Ti3Cr3Si2 (R32, rhombohedral) by r2SCAN → formation energy from the elements -0.3 eV per atom
TaPt2 (Cmcm), (001) surface, 7.1 Å film by r2SCAN → surface energy γ 1.9 J m-2
Bi2S2Te (C2/m, monoclinic) by HSE06+D3 → volume per atom 29 Å^3/atom
Cu2O3 (copper(III) oxide) (Fdd2, orthorhombic), (110) surface, 11.2 Å thick film by HSE06 → IP 8.2 eV